First-principles data

| crystal | functional | H-Si distance (reacting bond in the second reactant) [Å] | H-Si Mayer bond order (reacting bond in the second reactant) |
|---|---|---|---|
| gas-phase silylation NiCp(NO) + SiH4 → Ni(SiH3)(NO) + CpH | ωB97X-D3(BJ) | 1.48 | 0.96 |